* gas-phase reaction SI2 → SI + I: ωB97M-V//PBE0-D3(BJ) (remark: not checked against measurements; spin-orbit coupling is treated only roughly) bond dissociation enthalpy at 298 K 144.3 kJ/mol, Gibbs energy of reaction at 298 K and 1 bar 110 kJ/mol, Gibbs energy of reaction at 500 K and 1 bar 87 kJ/mol, Gibbs energy of reaction at 700 K and 1 bar 63 kJ/mol
* amorphous Si3N4 with 4.3 NH2 and 4.3 NH per nm², O atom (bonded to 2 O) of intact adsorbed O3, coverage 0.86 per nm²: r²SCAN+rVV10 (remark: one small patch, and a learned potential made the glass; the surface is metastable, as it has a lower form; at best metastable, as a reacted form is lower) shortest bond length O-O 1.39 Å, longest bond length O-O 1.53 Å, height above the adsorbate-free surface's top heavy atom 0.6 Å
* amorphous In-Ga-Zn oxide (In:Ga:Zn = 1:4:1), H atom (neighbours Ga at 1.56 Å (which has 3 O); nearest O at 2.83 and 2.87 Å) at an O vacancy holding one H (charge +1; as H on metal; the missing O was bonded to 3 Ga; nearest metals Ga at 1.8 Å, Ga at 2.3 Å, Ga at 2.8 Å, Ga at 3.0 Å and Ga at 3.1 Å): r²SCAN (remark: such values missed their lab check, which had only other elements; a learned potential made the glass) quadrupole coupling C_Q of ²H 0.074 MHz, field-gradient asymmetry η 0.06
* aqueous cleavage of the Sn-O bond of Sn(OH)3-OZn(OH)(H2O)2 (a cluster model of an oxide of In, Ga, Zn or Sn, such as IGZO or ITO) by H3PO4, 3 extra explicit H2O, [etchant] = 1 M, incoming ligand coordinates to the metal first: r²SCAN-D4/SMD//B3LYP-D4 (remark: this method missed its lab check; in ωB97M-V/SMD it lies below a neighboring minimum, so is no barrier from that side; includes the metal's uptake of water; the metal may hold too few waters; forms with a further bridge, which can be much lower, were left out) Gibbs energy of the second transition state relative to the separated reactants (H transfer, 25 °C) -126.6 kJ/mol